Simulation summary

We ran rev-vdW-DF2 on the neutral scandium vacancy (site 4 of 4) in AlIn2N7Sc4 in Cm, monoclinic (vs. pure elements, 42 atoms/cell) (remark: doubtful: it includes the strain energy of another functional's geometry) and found that its energy of formation is 8.9 eV.